{"compound": "Ag1 Au1 Ga1 Zn1", "space_group": "F-43m", "system": "gold-197 Mössbauer spectra", "method": "DFT-r2SCAN", "Au quadrupole splitting [mm/s]": 0.00}
{"compound": "Au1 Mg1 Pd1 Sn1", "space_group": "F-43m", "system": "gold-197 Mössbauer spectra", "method": "DFT-r2SCAN", "Au quadrupole splitting [mm/s]": 0.00}
{"compound": "Zr6AuIn", "space_group": "Pm-3", "system": "197Au Mössbauer spectrum", "method": "DFT-r2SCAN", "Au quadrupole splitting [mm/s]": 0.00}
{"compound": "Ag1 Al1 Au1 Cu1", "space_group": "F-43m", "system": "gold-197 Mössbauer spectra", "method": "DFT-r2SCAN", "Au quadrupole splitting [mm/s]": 0.00}
{"compound": "Au2 Mg1 Sc1", "space_group": "Fm-3m", "system": "gold-197 Mössbauer spectra", "method": "DFT-r2SCAN", "Au quadrupole splitting [mm/s]": 0.00}
{"compound": "CaMgAuZn", "space_group": "F-43m", "system": "197Au Mössbauer spectrum", "method": "DFT-r2SCAN", "Au quadrupole splitting [mm/s]": 0.00}
{"compound": "Nb6IrAu", "space_group": "Pm-3", "system": "197Au Mössbauer spectrum", "method": "DFT-r2SCAN", "Au quadrupole splitting [mm/s]": 0.00}
{"compound": "Au1 Ca4", "space_group": "Pm-3m", "system": "gold-197 Mössbauer spectra", "method": "DFT-r2SCAN", "Au quadrupole splitting [mm/s]": 0.00}
{"compound": "Ag1 Au1 Ba1 Sr1", "space_group": "F-43m", "system": "gold-197 Mössbauer spectra", "method": "DFT-r2SCAN", "Au quadrupole splitting [mm/s]": 0.00}
{"compound": "Au1 Ge1 Zn1", "space_group": "F-43m", "system": "gold-197 Mössbauer spectra", "method": "DFT-r2SCAN", "Au quadrupole splitting [mm/s]": 0.00}
{"compound": "Au1 Cu1 In1 Pd1", "space_group": "F-43m", "system": "gold-197 Mössbauer spectra", "method": "DFT-r2SCAN", "Au quadrupole splitting [mm/s]": 0.00}
{"compound": "Au1 Cu1 Si1", "space_group": "F-43m", "system": "gold-197 Mössbauer spectra", "method": "DFT-r2SCAN", "Au quadrupole splitting [mm/s]": 0.00}